Task: estimate the optB88-vdW result for the (112̄0) surface plane of Ta₄ZnGaC₂ (tantalum zinc gallium carbide) [P6̄m2, hexagonal] (6.2 Å film).
Answer: DOS near EF (about ±0.2 eV) 0.607 states/eV per atom

Task: estimate the PBEsol result for the (100) surface plane of Cs₃PtO₄ (cesium platinum oxide) [I4/mmm, tetragonal] (16.8 Å film).
Answer: DOS near EF (about ±0.2 eV) 1.431 states/eV per atom

Task: estimate the PBEsol result for a (112̄0) slab of CaNbB₄ (calcium niobium boride) (about 8 Å thick, with Mg for the outermost Ca).
Answer: DOS near EF (about ±0.2 eV) 0.431 states/eV per atom

Q: What does PBEsol give for the (001) surface plane of Fe₂PdNi₆ intermetallic [C2/m, monoclinic] (7.1 Å film)?
A: The DOS near EF (about ±0.2 eV) is 1.354 states/eV per atom, the electron spin polarization in an energy window around EF is -72.60 % and the maximum spin magnetic moment on a single atom is 2.849 μ_B.

Q: What does HSE12s give for the (100) surface of HfPtPd2 [I4/mmm] (5.9 Å film)?
A: The DOS near EF (about ±0.2 eV) is 0.368 states/eV per atom.

Q: What does r²SCAN give for a (100) slab of BaMgGa₃ intermetallic (about 14 Å thick, with Al for the outermost Ga)?
A: The DOS near EF (about ±0.2 eV) is 0.420 states/eV per atom.

Q: What does r²SCAN+D3(BJ) give for the (110) surface plane of MgAuSb (magnesium gold antimonide) [F4̄3m, cubic] (9.1 Å film)?
A: The DOS near EF (about ±0.2 eV) is 0.137 states/eV per atom.

Q: What does r²SCAN give for the (100) surface of RuPt4Pd3 [I4/mmm] (3.9 Å film)?
A: The DOS near EF (about ±0.2 eV) is 1.591 states/eV per atom.

Q: What does LDA give for the (112̄0) surface plane of Mo₂CSi [P6̄m2, hexagonal] (8.9 Å film)?
A: The DOS near EF (about ±0.2 eV) is 0.539 states/eV per atom.

Q: What does r²SCAN+SOC give for the (110) surface plane of HfPdZn₄ intermetallic [P4/mmm, tetragonal] (10.6 Å film)?
A: The DOS near EF (about ±0.2 eV) is 0.497 states/eV per atom.

Q: What does r²SCAN give for the (100) surface plane of Co₂ZrGe₂ (cobalt zirconium germanide) [I4/mmm, tetragonal] (5.7 Å film)?
A: The DOS near EF (about ±0.2 eV) is 0.939 states/eV per atom.

Task: estimate the PBEsol result for a (010) slab of YPd₆Zn₅ intermetallic (about 12 Å thick ({110} on the underlying tetragonal axes), with Pt for the outermost Pd).
Answer: DOS near EF (about ±0.2 eV) 0.405 states/eV per atom